DFT results

## amorphous SiO2 with 4.1 OH per nm², reaction O-H* + MoOF4 → O-MoOF3* + HF, 1.45 nm² cell, gas at 10 Pa
transition-state theory on rev-vdW-DF2//r2SCAN+rVV10 results
remark: this method missed its lab check on sticking probabilities; one patch of a glass that a learned potential made; the slab has a lower form
Arrhenius activation energy of the surface reaction starting from the adsorbed state at 250 °C: 0.30 eV
base-10 logarithm of the unimolecular rate constant from the adsorbed state in s⁻¹ at 250 °C: 9.5
decadic logarithm of the reverse reaction rate constant, k in s⁻¹, at 250 °C: 11.9
log10 of the reactive sticking coefficient at 250 °C: -0.7

## amorphous In-Ga-Zn oxide (In:Ga:Zn = 2:3:1), metal with a share of the trapped electrons at an O vacancy holding one H (charge -1; with two electrons trapped on metals)
LAK ΔSCF on r2SCAN geometries results
remark: not checked against measurements; a learned potential made the glass; most sites may ionize in a larger cell; most sites are probably less stable than at charge +1
1-sigma scatter of the Ga 2p core-electron binding energy shift (ΔCEBE) across 5 sites where the atom concerned is gallium: 0.23 eV

## clean NiAl(110) slab, O atom (bonded to N, and to Al of the surface) of intact adsorbed N2O, θ = 1.08 nm⁻²
r2SCAN ΔSCF on r2SCAN+rVV10 geometries results
remark: not checked against measurements; at best metastable, as a reacted form is lower
O 1s binding energy shift relative to O bonded to N in gas-phase N2O (work function of the adsorbate-free surface added): -6.48 eV
initial-state term of ΔEB(O 1s) relative to O attached to N in N2O gas, after adding the work function Φ of the adsorbate-free surface: -2.05 eV
final-state effect on the O 1s core-electron binding energy shift from O bonded to N in gaseous N2O, with energy scales aligned by adding the adsorbate-free surface's work function: -4.43 eV

## the aqueous cleavage of the Si-N bond of Si(NHSiH3)(OSiH3)(OH)-NHSiH3 (a cluster model of silicon oxynitride) by H3PO4, 3 further explicit waters, etchant at 1 mol/L, associative path
LC-ωPBE-D3(BJ)/SMD//B3LYP-D4 results
remark: this method missed its lab check; ωB97M-V's Si-N barriers are far below those from measured etch rates
Gibbs free energy barrier at 25 °C (largest rise from the reactants or any preceding minimum): 44.9 kJ/mol
log10 of the reaction rate per bond in 1/s from the Eyring equation at 25 °C with 1 M etchant: 4.9